{"compound": "Ba3(PO4)2", "space_group": "R-3m", "system": "Y on Ba's site, site 3a at 0 0 0", "method": "r2SCAN with HSE06 band edges", "ε(+/0) − E_v [eV]": 5.84, "E_c − ε(+/0) [eV]": 1.16, "ε(0/-) − E_v [eV]": 5.96, "E_c − ε(0/-) [eV]": 1.04, "ε(-/3-) − E_v [eV]": 5.99, "E_c − ε(-/3-) [eV]": 1.01}